Simulation summary

- cobalt disilicide (space group #225), substrate-free layer, 0.61 nm thick, parallel to the (111) plane, 6 atomic layers, both faces Si-terminated and cut 0.77 Å above the next Co layer, 300 K, current along [10-1], by projection on atomic spheres: r²SCAN G_layer/G_total (ballistic, layer 1 from the top, Si) 6.5 %, G_layer/G_total (ballistic, layer 2 from the top, Co) 38.9 %, G_layer/G_total (ballistic, layer 3 from the top, Si) 4.6 %
- nickel monoaluminide (space group #221), unsupported nanowire of diameter 1.07 nm with its axis along [111], made, 38 atoms per repeat, as Al19Ni19, 300 K, current along the wire, by projection on atomic spheres: r²SCAN relative contribution of under-coordinated atoms to the ballistic conductance 63.0 %
- ruthenium aluminide (space group #221), substrate-free layer, 1.9 nm thick, parallel to the (110) plane, 9 atomic layers, with 7.9 N atoms/nm² adsorbed in an ordered layer on the top face, 300 K, current along [001], by projection on atomic spheres: r²SCAN relative contribution of adsorbed nitrogen to the ballistic conductance 3.5 %, fraction of the ballistic conductance carried by layer 1 from the top (Al/Ru) 9.6 %, fraction of the ballistic conductance carried by layer 2 from the top (Al/Ru) 6.8 %, fraction of the ballistic conductance carried by layer 3 from the top (Al/Ru) 8.6 %, fraction of the ballistic conductance carried by layer 4 from the top (Al/Ru) 12.5 %, fraction of the ballistic conductance carried by layer 5 from the top (Al/Ru) 12.1 %
- molybdenum (space group #229), substrate-free layer, 2.9 nm thick, parallel to the (110) plane, 13 atomic layers, 300 K, current along [1-1-1], by projection on atomic spheres: r²SCAN fraction of the ballistic conductance carried by layer 1 from the top 12.1 %, fraction of the ballistic conductance carried by layer 2 from the top 6.4 %, fraction of the ballistic conductance carried by layer 3 from the top 6.9 %, fraction of the ballistic conductance carried by layer 4 from the top 7.0 %, fraction of the ballistic conductance carried by layer 5 from the top 6.9 %, fraction of the ballistic conductance carried by layer 6 from the top 7.2 %
- NiSi2 (space group Fm-3m), free-standing 0.93 nm thick (111) film, 9 atomic layers, both faces Si-terminated and cut 0.78 Å above the next Ni layer, 300 K, current along [10-1], by projection on atomic spheres: r²SCAN G_layer/G_total (ballistic, layer 1 from the top, Si) 10.9 %, G_layer/G_total (ballistic, layer 2 from the top, Ni) 23.1 %, G_layer/G_total (ballistic, layer 3 from the top, Si) 3.6 %, G_layer/G_total (ballistic, layer 4 from the top, Si) 4.8 %, G_layer/G_total (ballistic, layer 5 from the top, Ni) 15.1 %
- iridium (space group #225), substrate-free layer, 0.95 nm thick, parallel to the (110) plane, 7 atomic layers, 300 K, current along [1-10], by projection on atomic spheres: r²SCAN fraction of the ballistic conductance carried by layer 1 from the top 18.6 %, fraction of the ballistic conductance carried by layer 2 from the top 14.1 %, fraction of the ballistic conductance carried by layer 3 from the top 10.9 %, fraction of the ballistic conductance carried by layer 4 from the top 13.1 %
- nickel monosilicide (space group #62), substrate-free layer, 0.77 nm thick, parallel to the (100) plane, 12 atomic layers, both faces Si-terminated and cut 0.87 Å above the next Ni layer, with 5.4 Cl atoms/nm² adsorbed in an ordered layer on the top face, 300 K, current along [010], by projection on atomic spheres: r²SCAN relative contribution of adsorbed chlorine to the ballistic conductance 1.7 %, G_layer/G_total (ballistic, layer 1 from the top, Si) 2.4 %, G_layer/G_total (ballistic, layer 2 from the top, Ni) 16.6 %, G_layer/G_total (ballistic, layer 3 from the top, Ni) 9.4 %, G_layer/G_total (ballistic, layer 4 from the top, Si) 3.1 %, G_layer/G_total (ballistic, layer 5 from the top, Si) 2.5 %
- Cu (space group Fm-3m), free-standing 0.92 nm diameter [100] nanowire, 21 atoms per repeat, 300 K, current along the wire, by projection on atomic spheres: r²SCAN relative contribution of under-coordinated atoms to the ballistic conductance 76.0 %